First-principles data

Task: estimate the PBE+D3 result for the (11-20) face of stannic selenide (SnSe2) [P6_222, No. 180] (10.0-Å-thick slab) (remark: doubtful: it includes the strain energy of another functional's geometry).
Answer: surface energy γ 0.29 J/m^2

Task: estimate the DFT (PBE) result for the (110) AlScN2 surface [P4/mmm, No. 123] (6.4-Å-thick slab) (remark: doubtful: it includes the strain energy of another functional's geometry).
Answer: surface energy γ 0.92 J/m^2

Task: estimate the DFT (PBEsol) result for the (110) CdAgSb surface [F-43m, No. 216] (9.3-Å-thick slab).
Answer: surface energy γ 0.59 J/m^2

Task: estimate the DFT (PBEsol) result for the (110) NbTiSi4 surface [F222, No. 22] (4.1-Å-thick slab).
Answer: surface energy γ 2.17 J/m^2

Q: What does revPBE+D3(BJ) give for the (110) zinc-blende aluminium nitride surface (15.5-Å-thick slab) (remark: doubtful: it includes the strain energy of another functional's geometry)?
A: The surface energy γ is 2.93 J/m^2.

Task: estimate the DFT (LDA) result for the (001) CaSrSi surface [Pnma, No. 62] (9.1-Å-thick slab).
Answer: surface energy γ 0.76 J/m^2

Q: What does PW91 give for the (11-20) Ge3Si2C3 surface [P3m1, No. 156] (8.2-Å-thick slab) (remark: doubtful: it includes the strain energy of another functional's geometry)?
A: The surface energy γ is 0.76 J/m^2.

Q: What does DFT (r2SCAN) give for the (100) MoW surface [C2/m, No. 12] (13.3-Å-thick slab)?
A: The surface energy γ is 3.26 J/m^2.

Q: What does DFT (PBEsol) give for the (11-20) NiTeSe surface [P3m1, No. 156] (5.5-Å-thick slab)?
A: The surface energy γ is 0.77 J/m^2.

Q: What does PBE+D3(BJ) give for the (100) surface of Bi2O2S [I4/mmm] (3.8 Å film) (remark: doubtful: it includes the strain energy of another functional's geometry)?
A: The surface energy γ is 0.59 J/m^2.

Q: What does PET-OMAD-S+D3(BJ) (machine-learned potential) give for the (100) AlInP2 surface [Pmn2_1, No. 31] (4.0-Å-thick slab)?
A: The surface energy γ is 0.92 J/m^2.

Q: What does DFT (PBEsol) give for the (001) Nb5Te4 surface [I4/m, No. 87] (3.6-Å-thick slab)?
A: The surface energy γ is 1.33 J/m^2.

Task: estimate the DFT (PBE) result for the (11-20) PtNi surface [R-3m, No. 166] (5.4-Å-thick slab).
Answer: surface energy γ 2.01 J/m^2

Task: estimate the DFT (r2SCAN) result for the (010) GaIn2AsP2 surface [Cc, No. 9] (6.2-Å-thick slab).
Answer: surface energy γ 0.72 J/m^2

Task: estimate the r2SCAN+rVV10 result for the (111) face of diiridium phosphide (Ir2P) [Fm-3m, No. 225] (9.7-Å-thick slab) (remark: doubtful: it includes the strain energy of another functional's geometry).
Answer: surface energy γ 2.36 J/m^2

Task: estimate the MACE-MPA-0 (machine-learned potential) result for the (11-20) GaScN2 surface [R-3m, No. 166] (6.2-Å-thick slab).
Answer: surface energy γ 1.74 J/m^2

Q: What does PET-OMat-S (machine-learned potential) give for the (110) Al7Co surface [P2/m, No. 10] (9.6-Å-thick slab)?
A: The surface energy γ is 0.63 J/m^2.

Task: estimate the r2SCAN+rVV10 result for the (101) Sc2Ba3O6 surface [I4/mmm, No. 139] (12.1-Å-thick slab).
Answer: surface energy γ 0.95 J/m^2

Task: estimate the MEAM (force field) result for the (101) Ni2Pd surface [I4/mmm, No. 139] (5.2-Å-thick slab).
Answer: surface energy γ 1.83 J/m^2

Task: estimate the MACE-MPA-0+D3(BJ) (machine-learned potential) result for the (110) Cu3AgO2 surface [Cmce, No. 64] (8.8-Å-thick slab) (remark: doubtful: the cells may differ in a second way, such as a distortion that only some of them made, so their differences needn't come from the stated change).
Answer: surface energy γ 1.09 J/m^2

Q: What does DFT (PBEsol) give for the (11-20) BiNaSSe surface [R3m, No. 160] (8.3-Å-thick slab) (remark: doubtful: it includes the strain energy of another functional's geometry)?
A: The surface energy γ is 0.42 J/m^2.

Q: What does PET-OMat-S (machine-learned potential) give for the (110) NiCoFe2 surface [P4/mmm, No. 123] (6.1-Å-thick slab)?
A: The surface energy γ is 2.06 J/m^2.

Q: What does DFT (LDA) give for the (010) surface of costibite CoSbS [Pmn21] (9.6 Å film) (remark: doubtful: it includes the strain energy of another functional's geometry)?
A: The surface energy γ is 1.64 J/m^2.

Q: What does DFT (LDA) give for the (10-10) Nb2CN surface [R-3m, No. 166] (5.4-Å-thick slab)?
A: The surface energy γ is 3.15 J/m^2.